crystal & case & theory & remark & result \\
\hline
bare, unpassivated (001) surface of the monoclinic polymorph of HfO2 & surface O atom (bonded to 2 Hf, and to C of the adsorbate; level with the adsorbate-free surface's top heavy atom) beside intact adsorbed hexafluorobutadiene, 0.95 nm⁻² coverage & HSE06 ΔSCF on r2SCAN+rVV10 geometries & its lab check passed, but had no case like this; the surface is metastable, as it has a lower form; at best metastable, as a reacted form is lower; a bond of the surface opens & BE(O 1s) relative to E_vac of the surface prior to adsorption (single-line experimental calibration) 538.29 eV; O 1s BE shift from the substrate signal 2.24 eV \\
(101) surface of α-cristobalite SiO2 with a single-silanol density of 4.9 nm⁻² & surface O atom (bonded to Si, and to Si of the adsorbate; 0.1 Å above the adsorbate-free surface's top heavy atom) beside the adsorbed product of the step O-SiH2(NEt2)* + O3 → O-SiH(NEt2)(OOOH)* (earlier: SiH2(NEt2)2 binds at O-H and loses NEt2 as HNEt2), 0.61 nm⁻² coverage & r2SCAN ΔSCF on r2SCAN+rVV10 geometries & its lab check passed, but had no case like this; the product may have lower forms & BE(O 1s) relative to E_vac of the surface prior to adsorption (single-line experimental calibration) 538.05 eV; O 1s BE shift from the substrate signal 0.08 eV; initial-state component of the O 1s binding energy shift with respect to the substrate line 0.11 eV; O 1s final-state shift vs. the substrate line -0.03 eV \\
hydroxylated m-ZrO2(-111) slab with 4.5 bridge-bonded OH per nm² of surface & surface O atom (bonded to 3 Zr, and to Si of the adsorbate; 0.8 Å below the adsorbate-free surface's top heavy atom) beside intact adsorbed Si(OEt)4, 0.75 nm⁻² coverage & HSE06 ΔSCF on r2SCAN+rVV10 geometries & its lab check passed, but had no case like this; a bond of the surface opens & BE(O 1s) relative to E_vac of the surface prior to adsorption (single-line experimental calibration) 535.59 eV; O 1s BE shift from the substrate signal 0.95 eV \\
hydroxylated α-Al2O3(0001) surface with 15.3 bridging OH groups per nm² & O atom (in a molecule with no bond to the surface; bonded to C; one of 6 alike) of intact adsorbed dicobalt hexacarbonyl tert-butylacetylene, 0.73 nm⁻² coverage & PBEsol ΔSCF on r2SCAN+rVV10 geometries & its lab check passed, but had no case like this; less sure, as electrons probably drifted into a level that the hole pulls down & BE(O 1s) relative to E_vac of the surface prior to adsorption (single-line experimental calibration) 538.58 eV; O 1s BE shift from the substrate signal 4.24 eV \\